Calculated properties

W2Ga2Al7 (space group C2/m), (010) surface, 8.1 Å film / GGA-PBEsol / work function: 4.06 eV
rhombohedral CaPd3Au2 intermetallic (space group R-3m), (0001)-oriented surface, slab thickness = 7.0 Å / r²SCAN / work function: 3.70 eV
CaLa2Pt2PdSn3 (space group Amm2), (010) surface, 13.1 Å film / HSE06 / work function: 2.67 eV
PdAg2 (space group Pnma), (100) surface, 11.5 Å film / GAM / work function: 4.28 eV